## Ca2SnO4 (Pbam), Gd_Ca defect, 1 in 8
r2SCAN results
remark: doubtful: it includes the strain energy of another functional's geometry
ΔE_sub: 0.33 eV

## TiMo3Se4Te4 (P3m1), S_Se defect (site 2 of 4), 1 in 12
r2SCAN results
remark: doubtful: it includes the strain energy of another functional's geometry
ΔE_sub: -0.20 eV